Computed values

Compound; Space group; Theory; Result
Ir1 La1 O6 Rh1; No. 163; r2SCAN; "O c-axis RMS displacement at 298 K 0.104 Å; square root of the mean-square displacement (MSD) of O along an axis normal to c at 298 K 0.091 Å"
Ca2 O6 Rh1 Zr1; No. 14; r2SCAN; "root mean square displacement (RMSD) of Zr along the crystallographic a axis at 298 K 0.060 Å; Zr rms displacement from equilibrium along b, ⟨u_b²⟩^(1/2), at 298 K 0.057 Å; Zr c-axis RMS displacement at 298 K 0.060 Å; root mean square displacement (RMSD) of O along the crystallographic a axis at 298 K 0.080 Å; O rms displacement from equilibrium along b, ⟨u_b²⟩^(1/2), at 298 K 0.080 Å; O c-axis RMS displacement at 298 K 0.081 Å"
Er2 O1 S2; No. 14; r2SCAN; "root mean square displacement (RMSD) of S along the crystallographic a axis at 298 K 0.083 Å; S rms displacement from equilibrium along b, ⟨u_b²⟩^(1/2), at 298 K 0.080 Å; S c-axis RMS displacement at 298 K 0.084 Å"
Cl2 F1 Tb1; No. 15; r2SCAN; "root mean square displacement (RMSD) of F along the crystallographic a axis at 298 K 0.121 Å; F rms displacement from equilibrium along b, ⟨u_b²⟩^(1/2), at 298 K 0.133 Å; F c-axis RMS displacement at 298 K 0.121 Å"
Li2BaMg(PO4)2; P-3; r2SCAN; "P c-axis RMS displacement at 298 K 0.067 Å; square root of the mean-square displacement (MSD) of P along an axis normal to c at 298 K 0.062 Å; O c-axis RMS displacement at 298 K 0.085 Å; square root of the mean-square displacement (MSD) of O along an axis normal to c at 298 K 0.082 Å"
M'-terbium tantalate; -; r2SCAN; "root mean square displacement (RMSD) of Tb along the crystallographic a axis at 298 K 0.060 Å; Tb rms displacement from equilibrium along b, ⟨u_b²⟩^(1/2), at 298 K 0.062 Å; Tb c-axis RMS displacement at 298 K 0.061 Å; root mean square displacement (RMSD) of Ta along the crystallographic a axis at 298 K 0.056 Å; Ta rms displacement from equilibrium along b, ⟨u_b²⟩^(1/2), at 298 K 0.058 Å; Ta c-axis RMS displacement at 298 K 0.052 Å"
PtAsS4; C2/m; r2SCAN+rVV10; "root mean square displacement (RMSD) of S along the crystallographic a axis at 298 K 0.103 Å; S rms displacement from equilibrium along b, ⟨u_b²⟩^(1/2), at 298 K 0.092 Å; S c-axis RMS displacement at 298 K 0.093 Å"
BaY2Te4; Pnma; r2SCAN+rVV10; "root mean square displacement (RMSD) of Ba along the crystallographic a axis at 298 K 0.117 Å; Ba rms displacement from equilibrium along b, ⟨u_b²⟩^(1/2), at 298 K 0.101 Å; Ba c-axis RMS displacement at 298 K 0.114 Å; root mean square displacement (RMSD) of Y along the crystallographic a axis at 298 K 0.107 Å; Y rms displacement from equilibrium along b, ⟨u_b²⟩^(1/2), at 298 K 0.098 Å; Y c-axis RMS displacement at 298 K 0.101 Å"
Be1 Cr1 Cs1 Se3; No. 63; r2SCAN+rVV10; "root mean square displacement (RMSD) of Cr along the crystallographic a axis at 298 K 0.081 Å; Cr rms displacement from equilibrium along b, ⟨u_b²⟩^(1/2), at 298 K 0.097 Å; Cr c-axis RMS displacement at 298 K 0.084 Å; root mean square displacement (RMSD) of Se along the crystallographic a axis at 298 K 0.092 Å; Se rms displacement from equilibrium along b, ⟨u_b²⟩^(1/2), at 298 K 0.096 Å; Se c-axis RMS displacement at 298 K 0.089 Å"
BaSeS2; P-421m; r2SCAN+rVV10; "Ba c-axis RMS displacement at 298 K 0.096 Å; square root of the mean-square displacement (MSD) of Ba along an axis normal to c at 298 K 0.111 Å; Se c-axis RMS displacement at 298 K 0.106 Å; square root of the mean-square displacement (MSD) of Se along an axis normal to c at 298 K 0.100 Å; S c-axis RMS displacement at 298 K 0.115 Å; square root of the mean-square displacement (MSD) of S along an axis normal to c at 298 K 0.103 Å"
K4(CO3)2·3H2O; No. 15; r2SCAN+rVV10; "root mean square displacement (RMSD) of K along the crystallographic a axis at 298 K 0.138 Å; K rms displacement from equilibrium along b, ⟨u_b²⟩^(1/2), at 298 K 0.143 Å; K c-axis RMS displacement at 298 K 0.123 Å; root mean square displacement (RMSD) of H along the crystallographic a axis at 298 K 0.205 Å; H rms displacement from equilibrium along b, ⟨u_b²⟩^(1/2), at 298 K 0.176 Å; H c-axis RMS displacement at 298 K 0.197 Å"
Al1 Co2 Nb2 Sb1; No. 122; r2SCAN; "Sb c-axis RMS displacement at 298 K 0.060 Å; square root of the mean-square displacement (MSD) of Sb along an axis normal to c at 298 K 0.058 Å"
potassium oxalate; No. 55; r2SCAN; "root mean square displacement (RMSD) of O along the crystallographic a axis at 298 K 0.120 Å; O rms displacement from equilibrium along b, ⟨u_b²⟩^(1/2), at 298 K 0.123 Å; O c-axis RMS displacement at 298 K 0.197 Å"
Lu3 O7 Ru1; No. 38; r2SCAN; "root mean square displacement (RMSD) of O along the crystallographic a axis at 298 K 0.074 Å; O rms displacement from equilibrium along b, ⟨u_b²⟩^(1/2), at 298 K 0.087 Å; O c-axis RMS displacement at 298 K 0.099 Å"
ordered Mg0.5Zn0.5Se; No. 8; r2SCAN+rVV10; "root mean square displacement (RMSD) of Se along the crystallographic a axis at 298 K 0.109 Å; Se rms displacement from equilibrium along b, ⟨u_b²⟩^(1/2), at 298 K 0.108 Å; Se c-axis RMS displacement at 298 K 0.107 Å"
Ba3 Hf2 O9 Zr1; No. 164; r2SCAN; "Ba c-axis RMS displacement at 298 K 0.082 Å; square root of the mean-square displacement (MSD) of Ba along an axis normal to c at 298 K 0.082 Å; Hf c-axis RMS displacement at 298 K 0.052 Å; square root of the mean-square displacement (MSD) of Hf along an axis normal to c at 298 K 0.052 Å; Zr c-axis RMS displacement at 298 K 0.054 Å; square root of the mean-square displacement (MSD) of Zr along an axis normal to c at 298 K 0.054 Å"